Calculated properties

adsorbate-free Mo(110), C atom (bonded to 3 H and Si; one of 3 alike) of intact adsorbed SiMe3(OEt), adsorption density 0.89 nm⁻²
functional: r2SCAN ΔSCF on r2SCAN+rVV10 geometries
remark: its lab check passed, but had no case like this; the hole is probably overscreened in this small cell; a charge-transfer final state, so the main line may lie higher
core-level C 1s binding energy (from the Fermi level, calibrated to one measured line): 285.46 eV